When trigonal Se in P3_121, no. 152 is calculated with HSE06, the calculated VBM–CBM gap is 1.59 eV. When it is measured, the band gap is 1.74 eV (hexagonal, 300 K, direct). When α-PbO2-type MnF2 is calculated with r²SCAN+U, the calculated VBM–CBM gap is 3.71 eV. As measured, MnF2 (phase not stated) has a band gap of 9.9 eV (polymorph uncertain).